compound, system, method, result
product complex (PC) for the ligand exchange IrH2F4(g) + AlH3(g) → IrH3F3(g) + AlH2F(g), spin doublet, ωB97X-D3(BJ), scissile Ir–F bond distance 3.67 Å; Mayer bond index of the Ir-F bond that the reaction cleaves 0.00; scissile Al–H bond distance 4.10 Å; Mayer bond index of the Al-H bond that the reaction cleaves 0.00; iridium–hydrogen distance for the bond that the reaction forms 1.59 Å; Mayer bond order (MBO) of the Ir–H bond created during the reaction 0.69
the transition state of the gas-phase protolysis IrF6 + H2O2 → Ir(OOH)F5 + HF, quartet path, ωB97X-D3(BJ), interatomic distance R(Ir-F) of the cleaving bond 2.51 Å; Mayer bond index of the breaking Ir···F bond 0.16; interatomic distance R(H-O) of the cleaving bond 1.95 Å; Mayer bond index of the breaking H···O bond 0.02; d(Ir–O) of the forming bond 2.73 Å; Mayer bond order of the forming Ir-O bond 0.16
encounter complex in the gas-phase protolytic reaction of Ir(NH2)F5 with NH3 yielding Ir(NH2)2F4 and HF, on the quartet potential energy surface, ωB97X-D3(BJ), scissile Ir–F bond distance 1.95 Å; Mayer bond index of the Ir-F bond that the reaction cleaves 0.63; scissile H–N bond distance 1.03 Å; Mayer bond index of the H-N bond that the reaction cleaves 0.92; iridium–nitrogen distance for the bond that the reaction forms 3.16 Å; Mayer bond order (MBO) of the Ir–N bond created during the reaction 0.03